When the gas-phase dissociation SiH3(NHMe) → SiH3 + NHMe is calculated with CCSD(T)//ωB97X-D3(BJ) (remark: not checked against measurements), the bond dissociation energy (BDE) at 0 K is 4.07 eV.
We ran r²SCAN+rVV10//rev-vdW-DF2 on ZrBr4 adsorbed on Si-terminated ZrSi2(021) (axes c < a < b) (remark: the same calculation in rev-vdW-DF2 missed its lab check on binding energies) and found that its adsorption free energy in the harmonic approximation at 200 °C and 10 Pa is -0.34 eV, its adsorption free energy in the harmonic approximation at 300 °C and 10 Pa is -0.06 eV and its adsorption free energy in the harmonic approximation at 400 °C and 10 Pa is 0.21 eV.
We ran transition-state theory on rev-vdW-DF2//r²SCAN+rVV10 (no better than guessing on published processes) on the initial uptake of MoCl5 after the inhibitor aniline (100 Pa; a full layer wherever it stays) on bare Mo(110) versus 4H-SiC(0001), with one OH on each top Si atom (precursor at 10 Pa) (remark: this method missed its lab check on sticking probabilities; first steps on ideal surfaces, not a film's selectivity; this approach missed its lab check on selectivity; uptake on hydroxylated SiC may be too high) and found that its decades of uptake selectivity, Mo(110) over hydroxylated SiC, at 400 °C is 5.3 and its decades of uptake selectivity, Mo(110) over hydroxylated SiC, at 550 °C is 4.6.
When Ti(CH3)(NH3)Cl3 on N/Ti-terminated TiN(100) is calculated with rev-vdW-DF2, the net Bader charge of the adsorbate is -0.80 e, the adsorbate-induced work function change, one adsorbate per 1.07 nm² is -0.02 eV and the highest-frequency harmonic mode of the adsorbate is 3470 cm^-1.